Computed values

r²SCAN run on HfAuCu4 in F-43m, neutral Au vacancy, 24-atom cell, from the pure elements finished: formation energy E_f = 2.8 eV
MACE-MPA-0 (machine-learned potential) run on MgZn3O4 in Cc, No. 9, neutral zinc monovacancy (site 2 of 3), 32-atom cell, from the pure elements finished: formation energy E_f = 4.4 eV
r²SCAN run on Y3ZnGa2 in P-3m1, neutral Y vacancy (next to 7 Ga and 1 Zn), 36-atom cell, from the pure elements finished: formation energy E_f = 1.6 eV
HSE run on CaAl2Si2 in P63/mmc, neutral Al interstitial, 30-atom cell, from the pure elements (remark: doubtful: it includes the strain energy of another functional's geometry) finished: formation energy E_f = 1.4 eV
r²SCAN run on Na2HOBr in P2_1/m, No. 11, neutral hydrogen monovacancy, 30-atom cell, from the pure elements finished: formation energy E_f = 2.8 eV
SevenNet-0 (machine-learned potential) run on Sr2RuGa3 in P6_3/mmc, No. 194, neutral ruthenium monovacancy, 36-atom cell, from the pure elements finished: formation energy E_f = 0.9 eV
MS0 run on InGaN2 in Pc, No. 7, neutral gallium monovacancy (site 1 of 2), 32-atom cell, from the pure elements (remark: doubtful: it includes the strain energy of another functional's geometry) finished: formation energy E_f = 6.4 eV
r²SCAN run on Pd3Cu13 in Amm2, No. 38, neutral palladium monovacancy (next to 11 Cu and 1 Pd), 32-atom cell, Pd-rich finished: formation energy E_f = 1.7 eV
LDA run on TeSe2 in C2, No. 5, neutral tellurium monovacancy, 24-atom cell, Te-rich (remark: doubtful: it includes the strain energy of another functional's geometry) finished: formation energy E_f = 1.6 eV
HSE run on Y2TaPd9 in P4/mmm, No. 123, neutral yttrium-on-palladium antisite (site 4 of 4), 24-atom cell, from the pure elements (remark: doubtful: it includes the strain energy of another functional's geometry) finished: formation energy E_f = 2.4 eV
GGA-PBEsol run on CdHg2Zn3Te6 in Cm, No. 8, neutral mercury interstitial, 36-atom cell, from the pure elements finished: formation energy E_f = 1.5 eV
LDA run on Y4GeBi2Te in P2/m, neutral Bi-on-Ge antisite, 32-atom cell, from the pure elements (remark: doubtful: it includes the strain energy of another functional's geometry) finished: formation energy E_f = -0.8 eV